Computed values

Al3NPAs (space group P3m1), -2.4% uniaxial strain along [0001] by PET-OMat-S+D3(BJ) (machine-learned potential) -> strain energy 5.137 meV atom⁻¹, uniaxial stress σ (positive in tension) -3.898 GPa
CaB6 (space group Pm-3m, #221), -0.75% uniaxial strain along [001] by r2SCAN meta-GGA -> strain energy 0.859 meV atom⁻¹, uniaxial stress σ (positive in tension) -3.318 GPa
Bi2O2Se (space group I4/mmm), -1.6% biaxial strain in the (001) plane by GGA-PBEsol -> lowest optical phonon frequency at Γ (imaginary shown as negative) 63.73 cm^-1
ordered Ta0.25Nb0.75Si0.75Ge0.25 (space group Pm, #6) by vdW-DF-cx -> calculated band gap E_g 0.0 eV